First-principles data

Calculations on a free-standing 1.07 nm thick (001) film of TiSi2 (space group Fddd) (with a the shortest axis and c the longest, 5 atomic layers, with 5.1 Cl atoms/nm² adsorbed in an ordered layer on the top face, 300 K, current along [1-10]) with PBEsol on rescaled r2SCAN geometries (remark: not checked against measurements) yield a ballistic conductance per width (Fermi level shifted by -0.2 eV) of 5.98 G₀/nm, a ballistic conductance per width (Fermi level shifted by -0.1 eV) of 4.90 G₀/nm, a ballistic conductance per width (Fermi level shifted by +0.1 eV) of 4.73 G₀/nm and a ballistic conductance per width (Fermi level shifted by +0.2 eV) of 5.73 G₀/nm.